LAK predicts that CsScS$_2$ (space group R$\bar{3}$m, no. 166) (remark: doubtful: it includes the strain energy of another functional's geometry) has an enthalpy of formation of -1.99 eV atom⁻¹.
DFT-LDA gives MgIr2Al3 (space group P4/mmm) an enthalpy of formation of -0.62 eV atom⁻¹.
DFT (PBEsol) predicts that Sn$_3$Pb$_2$SeTe$_4$ (space group C2/m, no. 12) has an enthalpy of formation of -0.35 eV atom⁻¹.
HSE06 hybrid DFT predicts that KTaF6 (space group R-3m) has a theoretical band gap of 8.25 eV.